Computed values

Calculations on rhombohedral Sn2TeAt2 [R-3m] with r2SCAN+rVV10 yield an average second-order on-site IFC of Sn atoms of 43 N/m, an average second-order on-site IFC of Te atoms of 61 N/m and an average second-order on-site IFC of At atoms of 38 N/m.
With r2SCAN, we obtain for CaIrSi3 [I4mm] a plasma energy ħω_p along a of 4.2 eV and a Drude plasma energy ħω_p in the c direction of 4.9 eV.